Calculated properties

## gas-phase reaction TiF4 + CH3OH → Ti(CH3O)F3 + HF
r²SCAN-D4//ωB97X-D3(BJ) results
remark: the same calculation in ωB97M-V missed its lab check on activation energies; the saddle lies below the separated products
activation enthalpy at 298 K (from separated reactants, singlet path): 6.4 kJ/mol

## Cl on As's site in free-standing monolayer arsenene (buckled honeycomb)
hybrid DFT (HSE06) results
remark: depends on the cell's size; the same atoms are lower as another defect; not checked against measurements
formation energy when neutral (from Cl2 gas and solid As): 0.71 eV
formation energy when neutral (with As from the monolayer itself and the rest from the elements): 0.68 eV

## gaseous OsMe3⁻, singlet, anion of: trimethylosmium
ωB97X-D3(BJ) results
zero-point energy: 2.824 eV

## the reaction CH3CN* + O* → CH2CN* + OH* on Co(0001)
rev-vdW-DF2 results
remark: this method missed its lab check
activation barrier from the separately adsorbed reactants: 1.37 eV

## amorphous Al2O3 with 7.2 OH per nm², reaction [C4H7O2]* + Mo(CO)6 → [C4H7O2]Mo(CO)5* + CO at a full inhibitor layer of butanoic acid (bound by nPrCOOH + OH* → C4H7O2* + H2O; 4.5 per nm²), less one molecule per cell,, 1.11 nm² cell, gas at 10 Pa
transition-state theory on optB88-vdW//r²SCAN+rVV10 results
remark: not checked against measurements; an unconfirmed saddle; one patch of a glass that a learned potential made; the reference layer relaxed to a lower form; the slab has a lower form; with estimated vibrations
Arrhenius activation energy of the reaction from the adsorbed state (250 °C): 1.59 eV
log10 of the rate constant of the reaction from the adsorbed state in s⁻¹ (250 °C): -3.9
log10 of the reverse rate constant in s⁻¹ (250 °C): 8.9
log10 of the reaction probability per collision (250 °C): -10.8

## a-SiCN:H (39 at.% H, Si36N22C28H54), reaction Si-CH3 + HBr → Si-Br + CH4 of one molecule with one Si-CH3 bond, single site chosen for a low-energy transition state: bond length 1.88 Å, Si under attack with 1 N and 3 C neighbors, departing C with 3 H and 1 Si neighbors and angles to the bond of 106°, 112° and 116°
r²SCAN+rVV10 results
remark: not checked against measurements; the glass is a bond-switching model
energy of the molecule beside the bond before it reacts (relative to the free gas and the empty glass): 0.08 eV

## reaction Zn(C2H5)(hfac)* → Zn(hfac)* + C2H5* on Rh(111), hfac: hexafluoroacetylacetonate
RPBE//rev-vdW-DF2 results
remark: this method puts whole depositions too far uphill
reaction energy (each species adsorbed separately): 0.09 eV

## amorphous HfO2 with 6.7 OH per nm², reaction [C2H5O]* + MoO2Cl2 → Cl* + [C2H5O]MoO2Cl at a full inhibitor layer of ethanol (bound by EtOH + OH* → C2H5O* + H2O; 5.9 per nm²), 1.19 nm² cell
r²SCAN+rVV10 results
remark: not checked against measurements; from a constrained structure, not a true saddle; one patch of a glass that a learned potential made; the constraint may raise the top
transition-state energy (relative to the separated reactants): -0.33 eV
activation barrier (from the adsorbed state): 0.21 eV

## indium gallium oxide (amorphous, 3 In per 1 Ga), In atom (bonded to 6 O; 3.01 Å from the defect) at interstitial H (charge -1; as a hydroxyl; nearest metals Ga at 2.4 Å, Ga at 2.5 Å, In at 2.7 Å, Ga at 2.8 Å and In at 3.0 Å)
DFT (r2SCAN) results
remark: not checked against measurements; a learned potential made the glass; it may ionize in a larger cell; metals trap two of the electrons, and in HSE06 such forms are almost never as stable as charge +1; includes a lasting rearrangement of the glass; without the cell's charged background, about 0.2 eV higher per unit of positive charge; with the core hole its sign may differ
initial-state In 1s binding-energy shift (relative to its element's mean in the defect-free film): -0.21 eV
initial-state In 1s binding-energy shift (relative to the same atom without the defect): -0.11 eV

## substitutional S impurity at a lattice site 3.8 Å beneath the (100) surface of Ir
BEEF-vdW on rescaled rev-vdW-DF2 geometries results
remark: the same calculation in rev-vdW-DF2 missed its lab check on pure metals; the real surface reconstructs, unlike this one
substitution energy (S taken from gaseous H2S minus H2, Ir returned to solid Ir): 2.60 eV

## bixbyite In2O3 in Ia-3, Se at the O position (Se_O), charge 0, atom: In with 5 O at 2.08 to 2.24 Å and 1 Se at 2.49 Å, 2.5 Å from the defect
DFT (r2SCAN) results
Bader charge of In (ground state): 1.82 e
change in the Bader charge of In (from the perfect crystal): -0.12 e

## polar orthorhombic (Pca21) ZrO2 with uncompensated vacancies on 1.56% of the O sites, (001) film at 0% biaxial strain, Zr32O63 cell
DFT (LDA) results
remark: not checked against measurements
mean static permittivity (at fixed strain): 24.5
static permittivity normal to the film (at fixed strain): 25.5
mean optical permittivity: 5.78
static permittivity along the long axis a (at fixed strain): 21.5
static permittivity along b (at fixed strain): 26.6
static permittivity along the polar axis c (at fixed strain): 25.5